Computed values

Crystal	Space group	Theory	Computed QP gap Eg (G₀W₀, no e–h interaction) [eV]
K2TeO3	No. 147	G0W0 from r2SCAN, before the exciton	6.21
wurtzite GaN	P63mc	G0W0 from r2SCAN, before the exciton	3.50
TlZnAsO4	No. 4	G0W0 from r2SCAN, before the exciton	5.70
Sn3W(PO4)6	R3	G0W0 from r2SCAN, before the exciton	5.52
Sc2GeTe4	No. 166	G0W0 from r2SCAN, before the exciton	1.37
In2GeS	No. 122	G0W0 from r2SCAN, before the exciton	0.62
CdAlSbSe	No. 160	G0W0 from r2SCAN, before the exciton	1.49
Lu2MoO6	No. 15	G0W0 from r2SCAN, before the exciton	3.92
Mg2Ge3O8	No. 212	G0W0 from r2SCAN, before the exciton	6.45
monoclinic In2Ge2O7	-	G0W0 from r2SCAN, before the exciton	4.56
MgZn3Se4	No. 121	G0W0 from r2SCAN, before the exciton	3.15
CaO	-	G0W0 from r2SCAN, before the exciton	6.45
Cs2S2O6	No. 186	G0W0 from r2SCAN, before the exciton	8.69
wolframite-type MgWO4	P2/c	G0W0 from r2SCAN, before the exciton	5.51
Mg2Cd3Se5	No. 119	G0W0 from r2SCAN, before the exciton	2.64
Rb2PaF7	No. 15	G0W0 from r2SCAN, before the exciton	9.16
KNa2BN2	No. 139	G0W0 from r2SCAN, before the exciton	4.24
ScAlN2	No. 26	G0W0 from r2SCAN, before the exciton	4.50
Zn3Ta2O8	No. 15	G0W0 from r2SCAN, before the exciton	5.80
Al2GeSe	I-42d	G0W0 from r2SCAN, before the exciton	2.10
Sr2AgTaO6	No. 11	G0W0 from r2SCAN, before the exciton	1.34
BaHgO2	No. 166	G0W0 from r2SCAN, before the exciton	4.62
Mg3ZnTe4	No. 215	G0W0 from r2SCAN, before the exciton	3.49
BaMg2Sb2	No. 164	G0W0 from r2SCAN, before the exciton	1.73